Computed values

- monoclinic ordered In₀.₃₇₅Al₀.₆₂₅P₀.₇₅As₀.₂₅ in Pm, Pb replacing In (PbIn) (site 2 of 3), 1 out of 6: HSE (remark: doubtful: it includes the strain energy of another functional's geometry) substitution energy 1.9 eV
- Hf2SSe3, neutral Hf vacancy (site 3 of 3) in a sheet, 36-atom cell: HSE12 (remark: doubtful) electron affinity 6.2 eV
- monoclinic HfVS₂Se₂ in Cm, neutral Se vacancy defect (Va_Se) (next to 1 Hf and 2 V), simulation box of 36 atoms: HSE06+D3(BJ) net spin moment of the cell 8.006 μB, largest spin moment on one atom 1.687 μB
- Pd6CuAs in I4/mmm, (100) surface, 10.1 Å film: r²SCAN mean distance to the nearest neighbour 2.582 Å, distance between the film's outermost nuclei 8.626 Å, shortest distance between two atoms 2.433 Å